First-principles data

RPBE-D3//r²SCAN+rVV10 predicts that XeF2 adsorbate on a clean amorphous InGaZnO4 substrate (molecular adsorption, coverage 0.86 nm⁻²) (remark: not checked against measurements; one small patch, and a learned potential made the glass; at best metastable, as a reacted form is lower in r2SCAN+rVV10) has an E_ads (negative for stable adsorption) of -0.50 eV.
ωB97M-V//r²SCAN+rVV10 predicts that SiBr4 on a suspended single layer of MoS2 (molecular adsorption, coverage 0.72 nm⁻²) (remark: not checked against measurements) has an E_ads (negative for stable adsorption) of -0.57 eV.
rev-vdW-DF2//r²SCAN+rVV10 predicts that HCHO(ads) on a-Al2O3, OH site density 7.2 /nm² (molecular adsorption, coverage 0.90 nm⁻²) (remark: not checked against measurements; one small patch, and a learned potential made the glass; the surface is metastable, as it has a lower form; at best metastable, as a reacted form is lower in r2SCAN+rVV10) has an E_ads (negative for stable adsorption) of -0.81 eV.
r²SCAN+rVV10 gives In(NMe2)3 adsorbed on hydroxylated β-Ga2O3(010), with 5.8 terminal OH and 5.8 bridging OH per nm² (molecular adsorption, coverage 0.73 nm⁻²) (remark: not checked against measurements; counts from the monomer, though the vapour can be largely dimers; at best metastable, as a reacted form is lower in r2SCAN+rVV10; a bond of the surface opens) an E_ads (negative for stable adsorption) of -2.71 eV.
rev-vdW-DF2 predicts that cyclo[CH2CH2CH2CH2CHCH] adsorbed on Al-terminated Al3Ti(110) (remark: this method missed its lab check) has an adsorption energy (negative values indicate binding) of -0.58 eV and a formation energy relative to CH4(g) and H2(g) of 4.64 eV.
r²SCAN+rVV10//rev-vdW-DF2 gives C2H4 adsorbed on Ir(111) already carrying 3.9 C adatoms per square nanometre (in-plane cell area 1.03 nm²) (remark: the same calculation in rev-vdW-DF2 missed its lab check on clean surfaces; the search may have missed a lower arrangement of the layer) an adsorption energy (negative values indicate binding) of -1.34 eV and a weakening of adsorption relative to the clean surface (positive if weaker) of 0.26 eV.
RPBE-D3//r²SCAN+rVV10 predicts that Pt(MeCp)Me3 adsorbed on AlN(0001), with NH2 on three in four of the top Al atoms and NH3 on the rest (molecular adsorption, coverage 1.00 nm⁻²) (remark: not checked against measurements; the slab has an unscreened polarization field) has an E_ads (negative for stable adsorption) of -0.64 eV.
RPA@PBEsol//r²SCAN+rVV10 gives H2O on Ru(0001)-(1×1)-H with H in fcc hollow sites (molecular adsorption, coverage 0.99 nm⁻²) (remark: not checked against measurements) an E_ads (negative for stable adsorption) of -0.05 eV.
optB88-vdW//rev-vdW-DF2 gives Ta((CH3)3CN)(N(CH3)2)3 adsorbed on Al-terminated Al3Ta(110) (remark: the same calculation in rev-vdW-DF2 missed its lab check) an adsorption energy (negative values indicate binding) of -2.70 eV and an energy of formation from Ta(s), CH4(g), NH3(g) and H2(g) of 4.67 eV.
rev-vdW-DF2 gives Hf(NMe2)4 adsorbed on θ-TaN(0001), with a full layer of NH in the places of the next N (molecular adsorption, coverage 1.12 nm⁻²) (remark: not checked against measurements; an idealized termination) an E_ads (negative for stable adsorption) of -0.80 eV.
r²SCAN+rVV10 predicts that Hf(NMe2)4 adsorbed on bare W(110) (coverage 0.88 per nm², intact) (remark: this method missed its lab check; at best metastable, as a reacted form is lower in r2SCAN+rVV10) has an E_ads (negative for stable adsorption) of -4.01 eV.
vdW-DF2 gives Ta(NtBu)(NEt2)3 adsorbed on TiN(111), with a full layer of O in the places of the next N (molecular adsorption, coverage 0.68 nm⁻²) (remark: not checked against measurements; an idealized termination; a bond of the surface opens) an E_ads (negative for stable adsorption) of -2.31 eV.